Calculated properties

r2SCAN+rVV10 with HSE06 band edges gives B1 KF(100)/rhombohedral Al2O3(11-23) a valence band discontinuity ΔE_v (positive if higher in KF) of -1.87 eV and a conduction band discontinuity ΔE_c (positive if higher in KF) of -1.67 eV. r2SCAN+rVV10 with HSE06 band edges gives monoclinic Ta2O5(100)/monoclinic HfZrO4(10-2) [ferroelectric hafnia (210)] a valence band discontinuity ΔE_v (positive if higher in Ta2O5) of -0.271 eV and a conduction band discontinuity ΔE_c (positive if higher in Ta2O5) of -1.30 eV. r2SCAN+rVV10 with HSE06 band edges predicts that post-perovskite CaPtO3(010)/trigonal HfSe2(0001) has a valence band discontinuity ΔE_v (positive if higher in CaPtO3) of -0.134 eV and a conduction band discontinuity ΔE_c (positive if higher in CaPtO3) of 1.98 eV. r2SCAN+rVV10 with HSE06 band edges gives rhombohedral RbHoS2(0001)/orthorhombic RuGa2(001) (remark: 4f levels left out) a valence band discontinuity ΔE_v (positive if higher in RbHoS2) of -0.539 eV and a conduction band discontinuity ΔE_c (positive if higher in RbHoS2) of 2.03 eV. r2SCAN+rVV10 with HSE06 band edges predicts that chalcopyrite CuBS2(101)/ε-ZnO2H2(001) has a valence band discontinuity ΔE_v (positive if higher in CuBS2) of 2.15 eV and a conduction band discontinuity ΔE_c (positive if higher in CuBS2) of -0.0318 eV. r2SCAN+rVV10 with HSE06 band edges gives trigonal La2O2Se(01-11)/rhombohedral LaCuO2(01-12) a valence band discontinuity ΔE_v (positive if higher in La2O2Se) of 0.724 eV and a conduction band discontinuity ΔE_c (positive if higher in La2O2Se) of 0.169 eV. r2SCAN+rVV10 with HSE06 band edges predicts that C2/c ZnSiO3(110) on R-3m RbSmO2(0001) (remark: 4f levels left out) has a valence band discontinuity ΔE_v (positive if higher in ZnSiO3) of -4.68 eV and a conduction band discontinuity ΔE_c (positive if higher in ZnSiO3) of -4.02 eV. r2SCAN+rVV10 with HSE06 band edges gives rhombohedral perovskite CsGeI3(11-20)/cubic CaO(100) a valence band discontinuity ΔE_v (positive if higher in CsGeI3) of 0.190 eV and a conduction band discontinuity ΔE_c (positive if higher in CsGeI3) of -4.05 eV. r2SCAN+rVV10 with HSE06 band edges predicts that rhombohedral CaCN2(11-20)/tetragonal CuGaS2(101), lattice match 2 has a valence band discontinuity ΔE_v (positive if higher in CaCN2) of -1.03 eV and a conduction band discontinuity ΔE_c (positive if higher in CaCN2) of 1.64 eV. r2SCAN+rVV10 with HSE06 band edges predicts that tetragonal LaOCl(001)/hexagonal MoSe2(0001) has a valence band discontinuity ΔE_v (positive if higher in LaOCl) of -2.59 eV and a conduction band discontinuity ΔE_c (positive if higher in LaOCl) of 1.61 eV. r2SCAN+rVV10 with HSE06 band edges gives monoclinic Pb2O3(10-1)/cubic CaS(100) a valence band discontinuity ΔE_v (positive if higher in Pb2O3) of -0.813 eV and a conduction band discontinuity ΔE_c (positive if higher in Pb2O3) of -2.22 eV. r2SCAN+rVV10 with HSE06 band edges gives m-LaVO4(001)/orthorhombic RuSb2(010) a valence band discontinuity ΔE_v (positive if higher in LaVO4) of -3.51 eV and a conduction band discontinuity ΔE_c (positive if higher in LaVO4) of 1.09 eV. r2SCAN+rVV10 with HSE06 band edges gives tetragonal MgF2(110)/trigonal BaZnO2(10-10) a valence band discontinuity ΔE_v (positive if higher in MgF2) of -3.52 eV and a conduction band discontinuity ΔE_c (positive if higher in MgF2) of 2.13 eV. r2SCAN+rVV10 with HSE06 band edges predicts that orthorhombic P(010)/orthorhombic MgGeN2(010) has a valence band discontinuity ΔE_v (positive if higher in P) of 2.68 eV and a conduction band discontinuity ΔE_c (positive if higher in P) of -1.09 eV. r2SCAN+rVV10 with HSE06 band edges gives orthorhombic BaSiN2(010)/orthorhombic Rb2PtS2(001) a valence band discontinuity ΔE_v (positive if higher in BaSiN2) of 1.19 eV and a conduction band discontinuity ΔE_c (positive if higher in BaSiN2) of 2.92 eV. r2SCAN+rVV10 with HSE06 band edges gives hexagonal WSe2(0001)/hexagonal GaN(11-20), lattice match 3 a valence band discontinuity ΔE_v (positive if higher in WSe2) of 1.19 eV and a conduction band discontinuity ΔE_c (positive if higher in WSe2) of -0.590 eV. r2SCAN+rVV10 with HSE06 band edges gives P-4m2 AlGaAs2(112) [zincblende (110)] on P63/mmc MoSe2(0001) a valence band discontinuity ΔE_v (positive if higher in AlGaAs2) of -0.176 eV and a conduction band discontinuity ΔE_c (positive if higher in AlGaAs2) of 0.172 eV. r2SCAN+rVV10 with HSE06 band edges gives cubic MgS(100)/rhombohedral MgCN2(01-12) a valence band discontinuity ΔE_v (positive if higher in MgS) of 0.462 eV and a conduction band discontinuity ΔE_c (positive if higher in MgS) of -0.730 eV. r2SCAN+rVV10 with HSE06 band edges gives tetragonal HgCdTe2(001) [zincblende (100)]/tetragonal Ba2ZnN2(101), lattice match 2 a valence band discontinuity ΔE_v (positive if higher in HgCdTe2) of 0.250 eV and a conduction band discontinuity ΔE_c (positive if higher in HgCdTe2) of -0.501 eV. r2SCAN+rVV10 with HSE06 band edges gives tetragonal MgF2(100)/monoclinic Bi2O3(010) a valence band discontinuity ΔE_v (positive if higher in MgF2) of -4.59 eV and a conduction band discontinuity ΔE_c (positive if higher in MgF2) of 1.98 eV. r2SCAN+rVV10 with HSE06 band edges gives orthorhombic SrZnO2(001)/rhombohedral CuGaO2(11-20) a valence band discontinuity ΔE_v (positive if higher in SrZnO2) of -1.38 eV and a conduction band discontinuity ΔE_c (positive if higher in SrZnO2) of 0.0300 eV. r2SCAN+rVV10 with HSE06 band edges predicts that anti-K2NiF4-type Ca4Bi2O(001)/cubic SrTe(100) has a valence band discontinuity ΔE_v (positive if higher in Ca4Bi2O) of 1.38 eV and a conduction band discontinuity ΔE_c (positive if higher in Ca4Bi2O) of 0.109 eV. r2SCAN+rVV10 with HSE06 band edges predicts that orthorhombic Na2S5(011)/rhombohedral MgTiO3(10-14) has a valence band discontinuity ΔE_v (positive if higher in Na2S5) of 2.34 eV and a conduction band discontinuity ΔE_c (positive if higher in Na2S5) of -0.142 eV. r2SCAN+rVV10 with HSE06 band edges predicts that Pa-3 SrN2O6(100) on Pa-3 RuS2(100) has a valence band discontinuity ΔE_v (positive if higher in SrN2O6) of -2.86 eV and a conduction band discontinuity ΔE_c (positive if higher in SrN2O6) of 1.17 eV. r2SCAN+rVV10 with HSE06 band edges gives tetragonal AgInSe2(110)/tetragonal InGaAs2(100) [zincblende (110)] a valence band discontinuity ΔE_v (positive if higher in AgInSe2) of -0.593 eV and a conduction band discontinuity ΔE_c (positive if higher in AgInSe2) of -0.269 eV. r2SCAN+rVV10 with HSE06 band edges predicts that R-3m KPrO2(10-14) on F-43m ZnS(110) (remark: 4f levels left out) has a valence band discontinuity ΔE_v (positive if higher in KPrO2) of -0.901 eV and a conduction band discontinuity ΔE_c (positive if higher in KPrO2) of 0.719 eV. r2SCAN+rVV10 with HSE06 band edges predicts that cubic ScPtSb(110)/cubic SrTiO3(110) has a valence band discontinuity ΔE_v (positive if higher in ScPtSb) of 3.38 eV and a conduction band discontinuity ΔE_c (positive if higher in ScPtSb) of 0.820 eV. r2SCAN+rVV10 with HSE06 band edges predicts that cubic ZnSe(110)/cubic BaSnO3(110), lattice match 4 has a valence band discontinuity ΔE_v (positive if higher in ZnSe) of 1.28 eV and a conduction band discontinuity ΔE_c (positive if higher in ZnSe) of 1.03 eV. r2SCAN+rVV10 with HSE06 band edges gives pyrochlore Lu2Sn2O7(110)/orthorhombic GeS(001) a valence band discontinuity ΔE_v (positive if higher in Lu2Sn2O7) of -3.23 eV and a conduction band discontinuity ΔE_c (positive if higher in Lu2Sn2O7) of -0.470 eV. r2SCAN+rVV10 with HSE06 band edges gives P63mc CdSe(10-10) on I4/mmm Ba2ZnN2(001), fit 2 a valence band discontinuity ΔE_v (positive if higher in CdSe) of -1.44 eV and a conduction band discontinuity ΔE_c (positive if higher in CdSe) of -1.16 eV. r2SCAN+rVV10 with HSE06 band edges predicts that orthorhombic SiSe2(010)/rhombohedral RbSmO2(10-14), lattice match 3 (remark: 4f levels left out) has a valence band discontinuity ΔE_v (positive if higher in SiSe2) of -0.983 eV and a conduction band discontinuity ΔE_c (positive if higher in SiSe2) of -3.21 eV. r2SCAN+rVV10 with HSE06 band edges gives cubic Lu2Ti2O7(100)/cubic SnTe(100) a valence band discontinuity ΔE_v (positive if higher in Lu2Ti2O7) of -4.08 eV and a conduction band discontinuity ΔE_c (positive if higher in Lu2Ti2O7) of -0.0641 eV.